Computed values

According to HSE06 on r2SCAN geometries, an O atom (bonded to 3 In and 1 Ga; 3.16 Å from the defect) at an O vacancy (charge +2; the missing O was bonded to 1 In, 1 Ga and 1 Zn; nearest metals Zn at 1.7 Å, In at 2.1 Å, Ga at 2.9 Å, Zn at 3.2 Å and Zn at 3.5 Å) in amorphous InGaZnO4 quenched at 270 K/ps (remark: such values missed their lab check; a learned potential made the glass; includes a lasting rearrangement of the glass) has a ¹⁷O quadrupolar coupling constant C_Q of 2.61 MHz.